crystal	system	theory	remark	result
clean (100) surface of copper	reaction Ru(tmm)(CO)3 → Ru(tmm)(CO)2* + CO* (Ru(tmm)(CO)3 = tricarbonyl(trimethylenemethane)ruthenium) at a full inhibitor layer of butanethiol (bound by BuSH → C4H9S* + ½ H2; 5.9 per nm²), less one molecule per cell,, 1.01 nm² supercell, gas pressure 10 Pa	transition-state theory on r²SCAN+rVV10	not checked against measurements; the reference layer relaxed to a lower form; with estimated vibrations	kB T² d ln k/dT for the reaction from the adsorbed state at 250 °C 1.78 eV; base-10 logarithm of the Arrhenius A factor for reaction from the adsorbed precursor state in s⁻¹ at 250 °C 12.8; decadic logarithm of the rate coefficient in s⁻¹ for reaction out of the adsorbed state at 250 °C -4.3; log10 of the site-normalized forward reaction rate in s⁻¹ at 250 °C, treating the reaction as irreversible -14.6
amorphous MoO3 with an OH density of 4.1 nm⁻², as a model of native Mo oxide	reaction Mo(PhEt)2 → Mo(PhEt)* + PhEt (Mo(PhEt)2 = bis(ethylbenzene)molybdenum), 1.46 nm² supercell, gas pressure 10 Pa	transition-state theory on r²SCAN+rVV10	this method missed its lab check on sticking probabilities; a lower path may exist; an upper limit; from a constrained structure, not a true saddle; one patch of a glass that a learned potential made; with estimated vibrations	kB T² d ln k/dT for the reaction from the adsorbed state at 250 °C 1.10 eV; base-10 logarithm of the Arrhenius A factor for reaction from the adsorbed precursor state in s⁻¹ at 250 °C 12.6; decadic logarithm of the rate coefficient in s⁻¹ for reaction out of the adsorbed state at 250 °C 2.0; log10 of the reactive sticking coefficient at 250 °C 0.0
TiN(111) with the next layer's N sites all occupied by O, H on one in three O, and the product of MoO2Br2 reacting at O-H* to give O-MoO2Br* and HBr	reaction MoO2Br* + H2 → MoHOBr(OH)*, 0.93 nm² supercell, gas pressure 10 Pa	transition-state theory on r²SCAN+rVV10	not checked against measurements; a higher saddle may lie on the way; other bonds change too; the reference surface relaxed to a lower form	kB T² d ln k/dT for the reaction from the adsorbed state at 250 °C 1.30 eV; base-10 logarithm of the Arrhenius A factor for reaction from the adsorbed precursor state in s⁻¹ at 250 °C 9.4; decadic logarithm of the rate coefficient in s⁻¹ for reaction out of the adsorbed state at 250 °C -3.1; log10(k_−1/s⁻¹) for the reverse step at 250 °C 2.9; log10 of the site-normalized forward reaction rate in s⁻¹ at 250 °C, treating the reaction as irreversible -10.1
clean (0001) surface of ruthenium	reaction [C5H7O2]* + HfCp2Me2 → Me* + [C5H7O2]Hf(C5H5)2Me* (HfCp2Me2 = bis(cyclopentadienyl)dimethylhafnium) at a full inhibitor layer of acetylacetone (enol) (bound by Hacac → C5H7O2* + ½ H2; 2.5 per nm²), 1.57 nm² supercell, gas pressure 10 Pa	transition-state theory on r²SCAN+rVV10	not checked against measurements; other bonds change too; with estimated vibrations	kB T² d ln k/dT for the reaction from the adsorbed state at 250 °C 0.72 eV; base-10 logarithm of the Arrhenius A factor for reaction from the adsorbed precursor state in s⁻¹ at 250 °C 10.6; decadic logarithm of the rate coefficient in s⁻¹ for reaction out of the adsorbed state at 250 °C 3.6; log10(k_−1/s⁻¹) for the reverse step at 250 °C -3.2; log10 of the reactive sticking coefficient at 250 °C -6.2